DFT results

RPBE ΔSCF on r2SCAN+rVV10 geometries predicts that a surface Ta atom (bonded to 10 Ta, and to In of the adsorbate; level with the adsorbate-free surface's top heavy atom; one of 3 alike) beside reacted InMe3 (split into CH3In (on Ta) and 2 × CH3 (on Ta)) on clean Ta(110) (adsorbate coverage of 0.81 per nm²) (remark: its lab check passed, but had no case like this; other products may be lower) has a Ta 4f7/2 binding energy (referenced to the Fermi level, calibrated to one measured line) of 21.83 eV and a Ta 4f7/2 core-level shift with respect to the substrate line of 0.27 eV.
HSE06 gives an Al–F defect pair (Al$_{\mathrm{Ge}}$–F$_{\mathrm{O}}$) in α-quartz GeO$_2$ (charge-state-specific ground-state geometry) (remark: the supercell may bias an open shell's anisotropy; not checked against measurements) a formation energy shift per percent of tensile biaxial (001) strain, q = +1, at E$_F$ = E$_V$ of 4 meV/%, a rate of change of the formation energy with uniaxial-stress tensile strain along [100], q = +1, Fermi energy at the valence band edge, lowest value over orientations of -1 meV/% and a max ∂E$_{form}$/∂ε for [100] uniaxial stress, tension positive, maximum taken over orientations, charge state q = +1, ε$_F$ = VBM of 5 meV/%.
r2SCAN+rVV10 gives the reaction La-O + HCl → La-Cl + H-O of one molecule with one La-O bond in amorphous LaAlO$_3$ network (a single representative La–O bond, 2.67 Å, whose attacked La has 7 O nearest neighbours and whose leaving O has 1 Al and 3 La at angles of 100°, 102° and 103° to it, after the reaction step) (remark: a learned potential made the glass; other bonds change too; the molecule falls apart with no barrier) an internuclear distance r between the attacked lanthanum and the leaving oxygen of 4.08 Å, a separation between the La under attack and the incoming molecule's Cl of 3.02 Å, a separation between the incoming molecule's Cl and the transferred H of 1.97 Å and a distance d(O–H) between the leaving and transferred atoms of 0.98 Å.
rev-vdW-DF2 predicts that N$_2$ on Ru(0001) in the presence of preadsorbed Cp (1.9 × 10¹⁴ cm⁻²) (simulation cell of 1.59 nm² in the surface plane) (remark: this method missed its lab check on clean surfaces) has an energy of adsorption (negative = exothermic) of -0.86 eV.
r2SCAN+rVV10 gives the reaction InCH3(g) + H* → InH(CH3)* (insertion in a surface bond) at a surface N atom on H-covered AlN(000-1) (top layer 75% H-covered, surface cell of 1.00 nm²) (remark: not checked against measurements) an E(TS) − E(adsorbed reactants) of 1.51 eV, a barrier height measured from the separated reactants of 0.27 eV and an activation barrier for the reverse reaction of 1.28 eV.
r²SCAN predicts that As at the [1-10] Σ19 (116) symmetric tilt grain boundary in bcc Mo (preferred interstitial site, areal solute density 1/0.61 nm⁻²) (remark: this method missed its lab check) has an E$_{seg}$ relative to a substitutional site in bulk Mo (negative if bound) of -1.77 eV.
PBE0-D3(BJ)//ωB97X-D3(BJ) gives the entrance complex for the Al(CH$_2$)(CH$_3$)Cl + CHF$_3$ abstraction channel of the gas-phase Al(CH$_3$)$_2$Cl + CF$_3$ reaction (doublet spin state) (remark: not checked against measurements) an enthalpy at 298 K with respect to the infinitely separated reactants of -14.3 kJ mol⁻¹.
RPBE on rescaled rev-vdW-DF2 geometries predicts that subsurface interstitial O under the Sc-terminated ScSi(010) surface (axes c < a < b, the most weakly bound atom of an adsorbed layer of 5.2 O atoms/nm² (3 per cell), with the others left on the surface, most stable site 2.15 to 4.3 Å deep) (remark: the same calculation in rev-vdW-DF2 missed its lab check on pure metals; metastable, as a structure with a displaced host atom lies lower) has an energy relative to adsorbed O of 0.74 eV.
r2SCAN ΔSCF on r2SCAN+rVV10 geometries predicts that a surface Ti atom (bonded to 5 O, and to O of the adsorbate; 1.5 Å below the adsorbate-free surface's top heavy atom) beside the adsorbed product of the step O-H* + Ti(OEt)4 → O-Ti(OEt)3* + EtOH on hydroxylated (001) surface of anatase TiO$_2$ with 4.7 terminal OH groups per nm² (adsorbate coverage of 0.78 per nm²) (remark: its lab check passed, but had no case like this; the real surface's full reconstruction is left out; its calibration, in a metal, may not carry over; the product may have lower forms; less sure for a transition metal in a compound) has a Ti 2p3/2 core ionization energy (relative to the vacuum level of the surface with no adsorbate, calibrated using one experimental peak) of 463.35 eV.
PBEsol on r2SCAN geometries gives vacancy-mediated Ga diffusion in Al$_3$Ni$_2$ [P-3m1] (on the Al sublattice, in a pair with one Al vacancy) (remark: not checked against measurements) an impurity–vacancy binding energy (positive if attractive) of 0.08 eV.
HSE06 on r2SCAN geometries predicts that an O atom (bonded to 3 Ga; to 1 In and 2 Ga without the defect; 2.49 Å from the defect) at an O vacancy with two H 3.9 and 4.1 Å away (charge 0; as two H on metals; the missing O was bonded to 3 Ga; the metals nearest to the vacant site are Ga at 2.1 Å, Ga at 2.1 Å, Ga at 2.8 Å, Ga at 2.9 Å and Ga at 2.9 Å) in amorphous In-Ga-O with In:Ga = 1:5 (remark: such values missed their lab check; a learned potential made the glass; includes a lasting rearrangement of the glass) has a ¹⁷O quadrupole coupling constant (C_Q) of 6.52 MHz.
PBE0-D3(BJ)/SMD//B3LYP-D4 gives aqueous HF attack breaking the Si-O bond at Si(CH$_3$)$_2$-O in the low-κ organosilicate ring model Si(CH$_3$)$_2$O(SiH$_2$O)$_3$ (plus 3 explicit H2O, etchant conc. 1 M, proceeding associatively) (remark: this method missed its lab check) a Gibbs free energy of association of the separated reactants into the reactant complex at 25 °C of 30.2 kJ mol⁻¹, a Gibbs energy of the addition intermediate at 25 °C measured from the isolated reactants of 99.0 kJ mol⁻¹ and a Gibbs free energy of the product complex relative to the separated reactants at 25 °C of 19.8 kJ mol⁻¹.
rev-vdW-DF2 predicts that CHCHC adsorbed on the (110) facet of Mo$_5$Si$_3$ with Si as the terminating layer has a net adsorbate charge (Bader partitioning of the electron density) of -1.96 e, a ΔΦ upon adsorption (1 adsorbate per 1.01 nm²) of -0.40 eV and a highest-frequency harmonic mode of the adsorbate of 2998 cm-1.
LC-ωPBE-D3(BJ)/SMD//B3LYP-D4 with no outer waters gives the aqueous conversion of [Ce(C2H4NO2)2(OH)(H2O)3] (dodecahedral, doublet, ligand bound by 2 amine N and 2 carboxyl O) to [Ce(C2H4NO2)2(OH)(H2O)3] (pentagonal bipyramidal, doublet, ligand bound by 1 amine N and 2 carboxyl O) (ligand, in any protonation state: glycinate) (remark: not checked against measurements) a standard Gibbs free energy change at 25 °C of -0.1 kJ mol⁻¹.
DD-PBE0 on HSE06 geometries predicts that a La–H defect pair (La$_{\mathrm{Zr}}$–H$_{\mathrm{i}}$) in zircon-type ZrSiO$_4$ (charge -1, spin 1/2, about C1 symmetry, nucleus: O with 1 Si at 1.61 Å and 2 Zr at 2.20 to 2.22 Å, 2.22 Å from the atom with the most spin) (remark: this charge is never the stable one) has an a$_{iso}$(¹⁷O) of 5.70 MHz, a ¹⁷O dipolar hyperfine coupling T (A∥ = a$_{iso}$ + 2T) of -1.78 MHz, an eQV_zz/h at the ¹⁷O nucleus of -2.73 MHz and a spin-up minus spin-down electron count in the atom's Voronoi cell of 0.036 electrons.
ωB97M-V/C-PCM//B3LYP-D4 predicts that the aqueous reaction NH2OH + GeH(OH)2(GeH3) → GeH(OH)2(ONH2) + GeH4 (undissociated molecules at 1 mol/L in pure water, no explicit solvent) (remark: checked against only a few measurements) has a Gibbs free energy of reaction at 25 °C of -14.5 kJ mol⁻¹.
r2SCAN+rVV10 predicts that a shorted PbZr$_{0.5}$Ti$_{0.5}$O$_3$-based FeCAP (P4mm phase, (001) orientation) with Ir(001) electrodes (17 cation planes thick, ending in (Zr,Ti)O2, ordered alloy, fcc Ir strained to fit the film, abrupt single-domain model, at the interface that the polarization points toward) (remark: not checked against measurements) has an interfacial separation (outermost film cations to first electrode plane) of 1.90 Å, a buckling of the first electrode layer of 0.00 Å, a Bader charge per unit area of the electrode half nearer the interface of -1.38 e/nm², an average Bader charge per O atom in the film's outermost O layer of -1.21 e and a z(outermost O) − z(outermost cations) in the film (z pointing outward) of -0.33 Å.
r2SCAN + transition-state theory gives hydrogen interstitial (H_i) in amorphous Sn-Zn oxide with Sn:Zn = 1:1 (number of atoms: 155, sample index: 1) (remark: a learned potential made the glass; the activation energy is too high, to judge by measurements on In-Ga-Zn oxides) a common logarithm of the defect's diffusion coefficient in cm² s⁻¹, charge state +1, 100 °C of -18.8, a common logarithm of the defect's diffusion coefficient in cm² s⁻¹, charge state +1, 200 °C of -15.2, a common logarithm of the defect's diffusion coefficient in cm² s⁻¹, charge state +1, 300 °C of -12.7 and a common logarithm of the defect's diffusion coefficient in cm² s⁻¹, charge state +1, 400 °C of -11.0.
harmonic transition-state theory on rev-vdW-DF2 predicts that CCHC* dissociation into CHC* and C* on Rh(111) with 4.0 preadsorbed C atoms per nm² (simulation cell of 1.01 nm² in the surface plane) (remark: this method missed its lab check on clean surfaces' barriers; the layer rearranges into a higher form than its reference, and a lower one may exist) has a log10(k$_1$/s⁻¹), forward step, T = 200 °C of -1.0, a log10(k$_1$/s⁻¹), forward step, T = 300 °C of 1.6, a log10(k$_1$/s⁻¹), forward step, T = 400 °C of 3.5 and a log10(k$_{rev}$/s⁻¹) at 300 °C, per site at unit coverages of 5.4.
LAK on r2SCAN geometries predicts that an O atom (bonded to 3 Ga; 2.62 Å from the defect) at an O vacancy (charge +2; the missing O was bonded to 2 Ga and 1 Zn; nearest metals Ga at 2.2 Å, Zn at 2.5 Å, Ga at 2.9 Å, Ga at 3.0 Å and Ga at 3.2 Å) in In-Ga-Zn oxide (amorphous, 1:4:1 metal atomic ratio) (remark: such values missed their lab check; a learned potential made the glass; includes a lasting rearrangement of the glass) has a ¹⁷O quadrupole coupling constant (C_Q) of 5.25 MHz.
rev-vdW-DF2 gives the reaction Ni(tmeda)Cl2(g) + 2 [Al(CH3)2Cl]2(g) → NiAl(s) + 3 Al(CH3)Cl2(g) + tmeda(g) + 5 CH3(g) (tmeda: tetramethylethylenediamine) (remark: this method missed its lab check, putting depositions too far uphill) a reaction energy (electronic) of 9.02 eV, a reaction free energy at 200 °C with each gas at 1 bar of 3.81 eV, a reaction free energy at 300 °C with each gas at 1 bar of 2.87 eV and a reaction free energy at 400 °C with each gas at 1 bar of 1.94 eV.
PBE0-D3(BJ)/SMD//B3LYP-D4 predicts that the aqueous cleavage of the Sn-O bond of Sn(CH3)(OH)2-OSn(OH)2CH3 (a cluster model of a tin-oxo resist) by HF2⁻ with NH4⁺ (1 M pre-complexed etchant, +3 explicit H2O, new metal-ligand bond forms first) (remark: this method missed its lab check; the change with temperature is unreliable; the metal has fewer neighbors than in many solids, so may react far more easily than its film; the metal may hold too few waters; ωB97M-V's barriers on metals are below measured ones; forms with a further bridge, which can be much lower, were left out) has a log10 k (Eyring, per bond, k in s⁻¹, 80 °C, 1 M preassociated etchant) of 8.6.
r2SCAN+rVV10 gives the reaction Si-O + HBr → Si-Br + H-O of one molecule with one Si-O bond in OH-containing amorphous SiO$_2$ (OH/Si molar ratio 1/6, cell composition Si$_{36}$O$_{75}$H$_6$) (minimum over the sampled bonds of this type) (remark: barely checked against measurements; the glass is a bond-switching model; probably about 0.2 eV too low, to judge by coupled cluster on molecules; a higher saddle may lie on the way) a transition-state energy relative to the gas-phase molecule and pristine glass of 0.63 eV.
r²SCAN gives a Mo atom occupying a Ga lattice site in β-Ga$_2$O$_3$ [C2/m] (6-coordinate Ga site, mean Ga–O bond length 2.00 Å, spin-only moments 1 μB (charge +2) and 2 μB (charge +1)) (remark: this method missed its lab check) a (+/2+) defect level above the top of the valence band of 1.41 eV and a (+/2+) defect level below the bottom of the conduction band of 1.61 eV.